DFT results

Within PBEsol, ordered Cd$_{0.5}$Zn$_{0.5}$Se$_{0.75}$Te$_{0.25}$ (space group C2, monoclinic) ((001) plane strained biaxially by +1%) is found to have a hole effective mass m$_h$* harmonically averaged over directions of 0.153 m₀, an E$_{strained}$ − E$_{unstrained}$ of 1.025 meV/atom and a mean in-plane stress σ$_∥$ (positive = tensile) of 0.721 GPa. Within PBEsol, NbNi4 (space group R-3m) is found to have a volume of 12.0 A^3/atom. Within AM05, Ca$_2$CuF$_8$ (space group C2/m, monoclinic) ((010) plane strained biaxially by +2%) is found to have a magnetic moment of 0.09 μB per atom. As measured, unstrained MgAl2O4 (Fd-3m) has a refractive index of 1.72 (mean index). Within HSE06+BSE, magnesium aluminum oxide spinel (space group Fd$\bar{3}$m, cubic) ((110) plane strained biaxially by -1%) is found to have an index of refraction at 589 nm (excitons included) of 1.804. Y4Cu4Se3STe4 (space group Pm) was studied in r2SCAN, where its CBM effective mass equals 0.67 m₀. FeCo3Al2 (space group P4/mmm) was studied in WC, where its enthalpy of formation equals -0.41 eV per atom. Zn$_2$Hf$_7$O$_{16}$ (space group R$\bar{3}$, rhombohedral) was studied in r2SCAN, where its CBM effective mass equals 0.53 m₀. CrB$_2$ (chromium diboride) (space group R$\bar{3}$m, rhombohedral) ((10$\bar{1}$0) in-plane biaxial strain of +2.4%, no out-of-plane cell relaxation) was studied in OFR2, where its average DOS within approximately ±0.2 eV of the Fermi level equals 0.427 states/eV per atom, its E$_{strained}$ − E$_{unstrained}$ equals 19.98 meV/atom and its mean in-plane stress σ$_∥$ (positive = tensile) equals 16.47 GPa. Within PBEsol, Co$_5$GaAs (space group P4/mmm, tetragonal) (remark: doubtful: it relaxed to a cell whose proportions differ from the given one's by over 8%) is found to have an enthalpy of formation of -0.03 eV per atom. Within BEEF-vdW, C$_6$H$_{14}$CuN$_4$O$_{12}$ (space group P$\bar{1}$, triclinic) is found to have a maximum site-projected spin moment of 0.649 μB. Within MACE-MPA-0 (machine-learned potential), MnFe5Co2 (space group Pmmm) is found to have an isotropic shear modulus μ (Hill approximation) of 92.71 GPa, an isotropic Young's modulus in the Voigt–Reuss–Hill (VRH) scheme of 238.5 GPa, an isotropic Poisson ratio (VRH) of 0.286, a polycrystalline longitudinal sound velocity of 6.206 km s⁻¹, a v$_t$ (polycrystal) of 3.396 km s⁻¹ and a Debye temperature from elastic constants of 497.0 K. Cd4Cu2S5O (space group C2/m) (at 2.5 GPa) was studied in v2-sregTM, where its average DOS within approximately ±0.4 eV of the Fermi level equals 0.191 states/eV per atom. Within HSE06, VNiBi (space group P6$_3$/mmc, hexagonal) (remark: not the ground state) is found to have a calculated band gap of 0.00 eV. Within r2SCAN+SOC, NbW2Al (space group I4/mmm) is found to have a volume of 16.0 A^3/atom. Ir2CoAl2 (space group I4/mmm) was studied in TASK, where its average DOS within approximately ±0.2 eV of the Fermi level equals 0.752 states/eV per atom, its spin polarization around the Fermi energy equals -56.60 % and its maximum site-projected spin moment equals 2.198 μB. Zn₄KAs₃ (space group P4/mmm) was studied in r2SCANh, where its calculated direct band gap equals 0.885 eV.